Computed values

crystal	space group	system	method	remark	near-Fermi-level density of states (DOS, window half-width ≈ 0.4 eV) [states/eV per atom]
rock-salt ScS	Fm-3m	Co substituting for Sc, 1 in 16	optB88-vdW	-	0.529
TiMo3S5Se3	Cm	neutral Se-on-S antisite (site 2 of 5), 24-atom cell	r²SCAN+D3(BJ)-ATM	-	0.276
MgTi2O4	I41/amd	Cu substituting for Mg, 1 in 4	r²SCAN+rVV10	doubtful: the cells may differ in a second way, such as a distortion that only some of them made, so their differences needn't come from the stated change	0.413
tetragonal Cu$_3$SbSe$_4$	#121	Zr incorporated on the Sb sublattice ($\mathrm{Zr_{Sb}}$), site fraction 1/4	HSE06	-	0.298